Simulation summary

compound; symmetry; method; remark; excess enthalpy over a mechanical mixture of Fm-3m KF and Fm-3m KBr [meV/atom]
K4Br3F; Pm-3m, no. 221; PET-OMAD-S (machine-learned potential); doubtful: the cell and its end members may not have kept one structure; 95.05